Relaxed structures from a DFT study of the reaction Al(C2H5)3* → Al(C2H5)2* + C2H5* on Al/Rh-terminated RhAl(110) precovered with 15.8 Al per nm²

They can include metastable forms and reference structures, such as a clean host or a free molecule. Learned potentials proposed many of the starting structures, and made any amorphous part.

A slab (Al48Rh32), relaxed in rev-vdW-DF2 with the first 32 atoms held:
80
Lattice="10.3569 0 0 -3.4523 9.7646 0 0 0 27.5" pbc="T T F"
Rh 0.863 1.221 6
Al 3.452 1.221 6
Rh 6.042 1.221 6
Al 8.631 1.221 6
Al 0 3.662 6
Rh 2.589 3.662 6
Al 5.178 3.662 6
Rh 7.768 3.662 6
Rh -0.863 6.103 6
Al 1.726 6.103 6
Rh 4.315 6.103 6
Al 6.905 6.103 6
Al -1.726 8.544 6
Rh 0.863 8.544 6
Al 3.452 8.544 6
Rh 6.042 8.544 6
Al 0 0 8.114
Rh 2.589 0 8.114
Al 5.178 0 8.114
Rh 7.768 0 8.114
Rh -0.863 2.441 8.114
Al 1.726 2.441 8.114
Rh 4.315 2.441 8.114
Al 6.905 2.441 8.114
Al -1.726 4.882 8.114
Rh 0.863 4.882 8.114
Al 3.452 4.882 8.114
Rh 6.042 4.882 8.114
Rh -2.589 7.324 8.114
Al 0 7.324 8.114
Rh 2.589 7.324 8.114
Al 5.179 7.324 8.114
Rh 0.846 1.226 10.212
Al 3.452 1.221 10.217
Rh 6.058 1.216 10.212
Al -0.012 3.653 10.247
Rh 2.589 3.662 10.188
Al 5.19 3.67 10.247
Rh 7.767 3.662 10.234
Rh -0.88 6.108 10.212
Al 1.726 6.103 10.216
Rh 4.332 6.098 10.212
Al -1.738 8.535 10.247
Rh 0.862 8.544 10.188
Rh 6.041 8.544 10.235
Al 3.463 8.553 10.247
Al 8.63 1.221 10.287
Al 6.904 6.103 10.288
Rh 2.599 0.003 12.321
Al 10.344 0.028 12.324
Rh 4.304 2.438 12.321
Al 6.916 2.414 12.326
Al 1.73 2.455 12.309
Rh 0.873 4.886 12.321
Al 3.447 4.869 12.309
Al 8.618 4.91 12.324
Al 0.004 7.336 12.309
Rh 2.579 7.322 12.32
Al 5.19 7.297 12.326
Al 1.72 9.752 12.309
Rh -0.852 2.465 12.471
Rh 6.029 4.859 12.469
Rh -2.578 7.347 12.471
Rh 4.302 9.742 12.47
Al 3.447 1.223 14.435
Al 1.723 6.105 14.434
Al 5.38 3.044 14.599
Al -0.208 4.279 14.596
Al 3.655 7.926 14.599
Al -1.935 9.162 14.595
Al 6.336 0.605 14.82
Al 0.564 1.837 14.82
Al 2.585 3.665 14.849
Al 4.612 5.487 14.817
Al -1.162 6.719 14.821
Al 0.859 8.546 14.846
Al 8.249 2.455 14.889
Al 7.283 4.868 14.882
Al 6.522 7.336 14.891
Al 5.556 9.752 14.882
